| formula | space group | functional | average Bader volume of Y [Å^3] | average Bader volume of Ga [Å^3] | average Bader volume of Ge [Å^3] |
|---|---|---|---|---|---|
| Y5Ga2Ge | No. 140 | r2SCAN | 19.5 | 32.1 | 39.3 |